low-density a-InGaZnO4 (ρ = 5.24 g/cm³), In atom (bonded to 7 O at 2.11 to 2.63 Å), quenched, defect-free, sample ID 2; r2SCAN with semicore states (remark: such values missed their lab check, which had only other elements; a learned potential made the glass); quadrupole coupling C_Q of ¹¹⁵In 201 MHz